Simulation summary

In6PAs5 (R3) by GFN1-xTB (tight binding) => volume 27.8 Å³ per atom
Al₂CuNiCo (P3m1), at 3 GPa by PET-OMat-S (machine-learned potential) => volume 13.0 Å³ per atom
YMg₅ (P6/mmm) by BEEF-vdW => formation energy 0.01 eV per atom
IrCo₃Ti₄As₄ (P-43m) by LDA+U => median energy of the optical transitions 3.176 eV
Pd4AgGa (Cmmm) by r2SCAN+rVV10 => formation energy -0.31 eV per atom
Bi₂Zn₃S₂Cl₈ (C2/m) by rev-vdW-DF2+U => computed band gap 2.62 eV
GaInCr₄ (P4/nmm) by r2SCAN (remark: doubtful: the cells may be in different spin or electronic states, so their differences needn't come from the stated change) => density of states within about 0.4 eV of the Fermi level 0.500 states/eV per atom
Pt₂MnHf (P4/mmm) by PET-OMat-S (machine-learned potential) => volume 15.9 Å³ per atom
Cu₂CaSrF₈ (I422) by r2SCAN => formation energy -3.06 eV per atom
sodium metaniobate (P4mm) by LDA (remark: doubtful) => hole mass (harmonic mean over directions) 1.564 m_e
kesterite-type SnHgCu₂S₄ by PET-MAD-S 1.6 (machine-learned potential) => formation energy -0.40 eV per atom
AlAuPt₂ (P4/mmm) by EAM (force field) (remark: doubtful: it relaxed to a cell whose proportions differ from the given one's by over 8%) => elastic constant C44 56.36 GPa, Poisson's ratio (Hill average) 0.399, longitudinal speed of sound in a polycrystal 4.028 km/s, transverse speed of sound in a polycrystal 1.649 km/s, elastic Debye temperature 222.5 K